Simulation summary

compound, symmetry, theory, energy to give off O2 [eV per molecule], mass that the first step gives off as O2 [%]
orthorhombic Cs₂O₂, "Immm, no. 71", r²SCAN, 2.46, 5.4